First-principles data

Crystal; Symmetry; System; Method; Minimum optical phonon frequency ω_min at the Γ point (imaginary modes negative) [cm^-1]
Cd3HgS2Te2; P3m1; -; DFT (LDA); 18.57
ordered K0.5Li0.5CuBr2; I222; +1% uniaxial deformation along [010]; HISS; 30.65